Computed values

* NpCdCl$_6$ (space group C2/m, No. 12): r²SCAN+rVV10 shifted to the HSE06 gap refractive index n$_b$ at 589 nm 1.84, index of refraction at 52° to the a-axis for a wavelength of 589 nm 1.89, n(589 nm) at 34° from c 1.90
* Li$_2$Na$_3$SbO$_5$ (space group C2/m, No. 12), 121Sb Mössbauer parameters: r²SCAN δ(Sb) relative to InSb 7.45 mm/s, quadrupolar coupling constant at the Sb nucleus -10.11 mm/s, principal component of the electric field gradient at the antimony site 23.1 ×10²¹ V/m², asymmetry parameter of the electric field gradient at Sb 0.07